Calculated properties

Q: What does r²SCAN give for hexagonal Pd$_6$In$_2$P (P-62m)?
A: The shear modulus is 42.8 GPa, the Young's modulus is 117 GPa, the Poisson ratio is 0.37, the density is 10.4 g/cm³, the hydrostatic bulk modulus is 149 GPa and the universal anisotropy index is 0.88.

Q: What does r²SCAN give for tetragonal HfZr$_2$Ti (I-4m2)?
A: The absorption of a small sphere in water (400 to 700 nm) is 16 μm²/μm³ and the absorption of a small sphere in water (700 to 1350 nm) is 4.7 μm²/μm³.

Task: estimate the r²SCAN result for monoclinic Ca$_2$Au$_3$Ga (Cm).
Answer: interband ε2 (3 eV) 7.6 and interband ε2 (5 eV) 5.6

Q: What does r²SCAN give for monoclinic Ag$_3$PdF$_6$ (P2$_1$/c)?
A: The gap slope with pressure is -45.4 meV/GPa, the calculated gap slope with log volume is 2.70 eV, the calculated least direct gap slope with log volume is 2.19 eV, the log moment slope with log volume is -0.06 and the hydrostatic bulk modulus is 59.5 GPa.